Formula, Symmetry, Theory, Volume [Å³ per atom]
K3NaO, "Pm-3m, cubic", r²SCAN, 34